PBEsol+DMFT gives monoclinic Nb2Co2Al (No. 12) a largest paramagnetic-state d-shell local moment at long times of 0.135 μ_B, a largest instantaneous d-shell magnetic moment of 1.742 μ_B and a ratio of the quasiparticle effective mass to the band mass of 1.227. r²SCAN+D3(BJ)-ATM gives neutral V_O (4-fold site) in orthorhombic CaTiO3 (No. 74) (40-atom host supercell, chemical potentials taken from the elemental phases) a ΔE_f of 6.1 eV. r²SCAN gives neutral Cu_Ni in tetragonal V2NiCu (No. 123) (36-atom host supercell) a DOS within ~0.4 eV of E_F of 0.968 states/eV per atom. HSE06 gives the (010) surface plane of monoclinic In3AlN2As2 (No. 8) (3.6 Å slab) a calculated minimum direct band gap of 2.462 eV. PBEsol gives Sr3V2AsO7 (Cm) (middle pair) (remark: doubtful: the reference from which the result counts may be unsound) a pairwise interaction energy ΔE_int (positive = repulsive) of -0.728 eV. HSE12s gives the (001) surface plane of tetragonal YNi4Sn6 (No. 121) (9.3 Å slab) (remark: doubtful: it includes the strain energy of another functional's geometry) a γ_surf of 0.8 J/m². MS-B86bl predicts that a neutral Se-on-Pt antisite (site 3 of 5) in Pt5Se9Te (P3m1) (60-atom cell, from the pure elements) (remark: doubtful: it includes the strain energy of another functional's geometry) has a ΔE_f of 2.1 eV. PBEsol gives the (10-10) surface plane of hexagonal Ca2LaGa6 (No. 191) (19.1 Å slab) a calculated electronic band gap of 0.0 eV. BEEF-vdW predicts that the (100) surface plane of monoclinic PtIn5 (No. 11) (8.3 Å slab) has a DOS within ~0.4 eV of E_F of 0.494 states/eV per atom. SevenNet-l3i5 (machine-learned potential) gives V4C3Si (P63/mmc) a shear modulus (VRH average) of 90.02 GPa, a Young's modulus (Voigt–Reuss–Hill average) of 240.7 GPa, a stiffness matrix element C11 of 359.1 GPa, a stiffness matrix element C12 of 173.4 GPa, a stiffness matrix element C13 of 198.8 GPa and a stiffness matrix element C33 of 357.3 GPa. HSE06 gives a sheet of RhMn3Te8 (R-3m) (1 layer) an E_vac − E_F of 5.0 eV. PBEsol+DMFT gives C substituting for N in Ca2Fe2Ge2N (C2/m) (1 in 4) a largest paramagnetic-state d-shell local moment at long times of 0.253 μ_B and a largest instantaneous d-shell magnetic moment of 1.814 μ_B. r²SCAN predicts that the (001) surface plane of orthorhombic NbVSi (No. 62) (3.9 Å slab) has a γ_surf of 2.9 J/m². LDA predicts that the (110) surface plane of tetragonal Ca3Ag2Zn (No. 123) (10.2 Å slab) has an E_vac − E_F of 3.1 eV. PBEsol gives Hg_Zn in cubic Au7Zn (No. 225) (1-in-4 replacement) a substitution energy of 0.5 eV. HSE06 predicts that the (110) surface plane of tetragonal Ir5Rh4Co (No. 123) (7.6 Å slab) (remark: doubtful) has an E_vac − E_F of 5.2 eV. LDA gives the (10-10) surface plane of hexagonal Zr2Ge (No. 189) (19.2 Å slab) a DOS within ~0.2 eV of E_F of 0.851 states/eV per atom. PBEsol predicts that Ga substituting for Si in Cu2MnSiSe4 (Pmn21) (1 in 4) has a calculated electronic gap between occupied and empty levels of 0.000 eV. r²SCAN predicts that the (110) surface plane of orthorhombic YLuS3 (No. 63) (14.3 Å slab) has a VBM depth below vacuum of 5.5 eV. LAK gives Ru substituting for Al in ScAlO3 perovskite (Pnma) (1 in 8) (remark: doubtful) a calculated largest energy gap near the Fermi level of 2.090 eV. MACE-MPA-0 (machine-learned potential) gives tetragonal MoCr4 (No. 87) an E_f of 0.1 eV/atom. r²SCAN gives stannite Cu2CdSiTe4 (No. 121) a length of lattice vector a of 6.152 Å and a c-axis length of 11.85 Å. Measurements on Cu2CdSiTe4 (I-42m) find a = 6.12, c = 11.79 Å (tetragonal). HSE06 predicts that the (001) surface plane of tetragonal Cu4ZrS4 (No. 121) (16.0 Å slab) has a calculated minimum direct band gap of 2.696 eV. r²SCAN predicts that the (101) surface of Tl2SeBr6 (I4/m) (11.8 Å film) has a VBM depth below vacuum of 6.9 eV. rev-vdW-DF2 predicts that a 2D sheet of trigonal GaTeSiAs (No. 156) (1 ML) has an E_f of -0.1 eV/atom. LDA+SOC predicts that the (001) surface plane of lacunar spinel V4GeSe8 (5.0 Å slab) (remark: doubtful) has an E_vac − E_F of 5.0 eV. TASK predicts that tetragonal Rb5CoTeO2 (No. 123) has a maximum site-projected spin moment of 1.966 μ_B. AM05 predicts that neutral H_i in monoclinic Nb2RuSi2 (No. 12) (30-atom host supercell, chemical potentials taken from the elemental phases) (remark: doubtful: it includes the strain energy of another functional's geometry) has a ΔE_f of -0.5 eV. r²SCAN+rVV10 gives Ga_Pb in cotunnite (PbCl2) (No. 62) (1-in-8 replacement) a total spin moment m_s of the cell of 1 μ_B and a maximum site-projected spin moment of 0.274 μ_B. optB88-vdW predicts that the (11-20) surface of Zn3S2Te (P3m1) (5.9 Å film) (remark: doubtful: it includes the strain energy of another functional's geometry) has a γ_surf of 0.5 J/m². r²SCAN gives a (100)-cut slab of BaTiNiAs2 (thickness of about 12 Å, with substitution of the outermost Ti by Zr) a magnetic moment per atom of 0.1 μB/atom. MGGAC predicts that the (100) surface plane of ThCr2Si2-type SrRh2As2 (6.0 Å slab) has a DOS within ~0.2 eV of E_F of 0.644 states/eV per atom.